crystal & case & theory & remark & result \\
\hline
Cl on O's site in amorphous In-Ga-Zn oxide (In:Ga:Zn = 5:1:6) & Fermi level at the conduction band minimum, against ½Cl2 and ½O2 & r2SCAN & a learned potential made the glass; not checked against measurements; some sites trap no further electrons & standard deviation of the formation energy over sites, charge state +1 0.35 eV \\
adsorbate reaction HF* + O* ⟶ OH* + F* on the (111) surface of iridium & - & optB88-vdW//rev-vdW-DF2 & not checked against measurements & reaction energy with each species adsorbed separately 0.15 eV \\
surface-fluorinated monoclinic HfO2(-111) (F coverage: 18.3 atoms/nm²) & ligand transfer F* + AlCl(CH3)2 → CH3* + AlFCl(CH3), which hands CH3 to a top Hf atom (originally bonded to 5 F and 3 O), 1.31 nm² cell & RPBE//r²SCAN+rVV10 & not checked against measurements; the starting site has a lower form; the surface is metastable, as it has a lower form & E_ads before reaction (negative = bound) 0.01 eV \\
amorphous InGaZnO4 with an amorphous HfO2 overlayer & Ga atom (bonded to 4 O at 1.79 to 1.88 Å; 1.1 Å into the amorphous InGaZnO4 from the interface) in a stack & PBEsol ΔSCF on HSE06 geometries & atoms' shifts narrowly missed their lab check; one small model of the interface & Ga 2p core-level shift with respect to the mean binding energy in the a-InGaZnO4 interior -0.17 eV; Ga 2p binding-energy shift in the initial-state approximation, referenced to the mean line inside the amorphous InGaZnO4 layer -0.18 eV; final-state term of ΔE_B(Ga 2p) relative to the mean line inside the a-InGaZnO4 0.01 eV \\